PW91 predicts that wurtzite CdS [P6₃mc, #186] (at 6 GPa) has an electron effective mass m* of 0.14 m_0. When CdS (P63mc) at ambient pressure is measured, the electron mass is 0.2 m_e (300 K).

GGA-PBEsol predicts that Ba₃CdF₈ [Pm-3m, #221] has an electron effective mass m* of 0.55 m_0.